DFT results

We ran ωB97X-D3(BJ) on gaseous FeMe (name: methyliron) and found that its Fe-C distance is 1.968 Å.
When gaseous Fe(CO)4(PH3) is calculated with PBE0-D3(BJ), the Fe-C distance (centre to ligand) is 1.775 Å, the Fe-P distance (centre to ligand) is 2.198 Å, the intrinsic atomic orbital charge on the central Fe is 0.44 e and the Bader charge on the central Fe is 0.61 e.
When gaseous Fe(CO)2(NO)2⁺ (doublet, cation of: dicarbonyldinitrosyliron) is calculated with ωB97X-D3(BJ), the Fe-C distance (center to ligand) is 2.106 Å, the Fe-N distance (center to ligand) is 1.743 Å, the C-Fe-C angle is 120 degrees, the smallest C-Fe-N angle is 105 degrees, the largest C-Fe-N angle is 106 degrees and the N-Fe-N angle is 115 degrees.
We ran PBE0-D3(BJ) on gaseous Fe(CO)4(PEt3) and found that its Fe-C distance (centre to ligand) is 1.764 Å, its Fe-P distance (centre to ligand) is 2.224 Å, its intrinsic atomic orbital charge on the central Fe is 0.44 e and its Bader charge on the central Fe is 0.61 e.
We ran ωB97X-D3(BJ) on gaseous Fe(CO)3(PH3) (name: tricarbonyl(phosphine)iron) (remark: a ground state's spin is unsure) and found that its Fe-C distance (center to ligand) is 1.838 Å, its Fe-P distance is 2.299 Å, its smallest C-Fe-C angle is 98 degrees, its largest C-Fe-C angle is 99 degrees, its smallest C-Fe-P angle is 119 degrees and its largest C-Fe-P angle is 120 degrees.
We ran ωB97X-D3(BJ) on gaseous Fe(CO)2 (name: dicarbonyliron) and found that its Fe-C distance (center to ligand) is 1.826 Å and its C-Fe-C angle is 180 degrees.
When gaseous Fe(CO) (name: carbonyliron) is calculated with ωB97X-D3(BJ) (remark: a ground state's spin is unsure; the neutral has a lower form), the Fe-C distance is 1.887 Å.